r²SCAN run on cubic boron monoarsenide (F-43m, cubic), H–C complex (H_i–C_As), charge 0, C3v symmetry, atom: the defect's H, with 1 C and 1 B as neighbours finished: C-H-B angle = 180 degrees